Within WC, Fe7Ni in C2/m (biaxially strained by +2% in the (001) plane) is found to have a density of electronic states g(E) within roughly 0.2 eV on either side of the Fermi level of 1.047 states/eV per atom, a spin polarization near the Fermi level of 9.81 % and a largest on-site spin moment of 2.195 μB. Within rSCAN, Ba2N (dibarium nitride) in R-3m is found to have a density of electronic states g(E) within roughly 0.2 eV on either side of the Fermi level of 0.516 states/eV per atom and a mean Fermi velocity ⟨vF⟩ of 3.165 10⁵ m/s. HfTiSi4 in Amm2 was studied in DFT (PBE), where its density of electronic states g(E) within roughly 0.2 eV on either side of the Fermi level equals 0.230 states/eV per atom. Within PW91, V2Ir3Cu3 in P-4m2 (under 5 GPa) is found to have a density of electronic states g(E) within roughly 0.2 eV on either side of the Fermi level of 0.966 states/eV per atom, a spin polarization near the Fermi level of 20.63 % and a largest on-site spin moment of 0.561 μB. Ta2NbP3 in P-6m2 was studied in DFT (LDA), where its density of electronic states g(E) within roughly 0.2 eV on either side of the Fermi level equals 0.179 states/eV per atom. Within DFT (r2SCAN), CuGeSeTe in P4/mmm is found to have a density of electronic states g(E) within roughly 0.2 eV on either side of the Fermi level of 0.433 states/eV per atom and a mean Fermi velocity ⟨vF⟩ of 6.302 10⁵ m/s. BaZrTe3 in P63/mmc was studied in DFT (PBE), where its density of electronic states g(E) within roughly 0.2 eV on either side of the Fermi level equals 0.392 states/eV per atom. Within DFT (LDA), dhcp elemental silver is found to have a density of electronic states g(E) within roughly 0.2 eV on either side of the Fermi level of 0.274 states/eV per atom. Within rev-vdW-DF2, NbPBr in P-6m2 (biaxially strained by -1.5% in the (0001) plane) is found to have a density of electronic states g(E) within roughly 0.2 eV on either side of the Fermi level of 0.397 states/eV per atom. Within rev-vdW-DF2, VMoSe3Te in P3m1 (fixed WMoSe3Te cell) is found to have a density of electronic states g(E) within roughly 0.2 eV on either side of the Fermi level of 0.343 states/eV per atom, a spin polarization near the Fermi level of -38.97 % and a largest on-site spin moment of 0.873 μB. Within DFT (PBEsol), IrCuAl in Pmmm is found to have a density of electronic states g(E) within roughly 0.2 eV on either side of the Fermi level of 0.715 states/eV per atom. Pd3Ni3GeSi2 in P-6 (biaxially strained by +0.5% in the (0001) plane) was studied in SCAN, where its density of electronic states g(E) within roughly 0.2 eV on either side of the Fermi level equals 0.252 states/eV per atom. Within PBE+D3(BJ), Sb2S2Te in I4/mmm (under 8 GPa) (remark: doubtful) is found to have a density of electronic states g(E) within roughly 0.2 eV on either side of the Fermi level of 0.104 states/eV per atom. TiPtP2Cl2 in P2/m was studied in DFT (r2SCAN) (remark: doubtful), where its density of electronic states g(E) within roughly 0.2 eV on either side of the Fermi level equals 0.225 states/eV per atom. ZrZn3 in I4/mmm was studied in DFT (LDA), where its density of electronic states g(E) within roughly 0.2 eV on either side of the Fermi level equals 0.376 states/eV per atom. Within DFT (PBEsol), SrZn2Sb2 in P-3m1 (-3% uniaxial strain along [11-20]) is found to have a density of electronic states g(E) within roughly 0.2 eV on either side of the Fermi level of 0.041 states/eV per atom, a strain energy per atom of 5.847 meV per atom and a σ_uniaxial (tensile > 0) of -2.288 GPa. Within PBE+D3(BJ), GeInSbSe4 in R3m is found to have a density of electronic states g(E) within roughly 0.2 eV on either side of the Fermi level of 0.363 states/eV per atom. Within PBE+D3, alpha-SnO in P4/nmm (-2.25% biaxial strain in the (001) plane, other dimensions held) is found to have a density of electronic states g(E) within roughly 0.2 eV on either side of the Fermi level of 0.047 states/eV per atom, a strain energy per atom of 10.02 meV per atom and an avg. in-plane stress (+ = tension) of -3.958 GPa. Ni2AuBi in Fm-3m was studied in SCAN, where its density of electronic states g(E) within roughly 0.2 eV on either side of the Fermi level equals 0.503 states/eV per atom and its mean Fermi velocity ⟨vF⟩ equals 5.794 10⁵ m/s. Within DFT (PBE), Sn2BiTaO6 in P4/mmm (fixed Pb2BiTaO6 cell) is found to have a density of electronic states g(E) within roughly 0.2 eV on either side of the Fermi level of 0.234 states/eV per atom. Within DFT (PBE), CoBC in P-6m2 is found to have a density of electronic states g(E) within roughly 0.2 eV on either side of the Fermi level of 1.016 states/eV per atom, a mean Fermi velocity ⟨vF⟩ of 1.921 10⁵ m/s, a spin polarization near the Fermi level of -87.20 % and a largest on-site spin moment of 1.581 μB. Pt3Cu in Pmmm (under uniaxial strain of -1.2% in the [001] direction) was studied in DFT (PBE), where its density of electronic states g(E) within roughly 0.2 eV on either side of the Fermi level equals 1.352 states/eV per atom, its mean Fermi velocity ⟨vF⟩ equals 2.704 10⁵ m/s and its strain energy per atom equals 1.529 meV per atom. La2VMnS6 in Fm-3m was studied in DFT (LDA) (remark: not the ground state), where its density of electronic states g(E) within roughly 0.2 eV on either side of the Fermi level equals 0.604 states/eV per atom, its spin polarization near the Fermi level equals 58.98 % and its largest on-site spin moment equals 3.409 μB. ZnCdSi in Fmmm (fixed CuCdSi cell) was studied in AM05, where its density of electronic states g(E) within roughly 0.2 eV on either side of the Fermi level equals 0.395 states/eV per atom.